NaIn2LaP2 (sodium indium lanthanum phosphide) (P-3m1, trigonal)
functional: PET-OMAD-S (machine-learned potential)
average volume per atom: 22.2 Å^3/atom